First-principles data

DFT-r2SCAN predicts that LuNaO₂ (P6₃/mmc, No. 194) (uniaxial [11̄00] strain of +2%, laterally clamped) has a strain energy of 4.021 meV atom⁻¹ and a uniaxial stress (tension positive) of 4.784 GPa. As measured, Ge (cubic, Fd-3m) has a transverse speed of sound of 3.207 km/s (0 K). As measured, Ge (diamond, Fd-3m) has a Debye temperature of 370 K. DFT-r2SCAN predicts that Ge (Cmcm) has an isotropic aggregate V_S of 2.924 km/s and a θ_D from elastic constants of 330.9 K.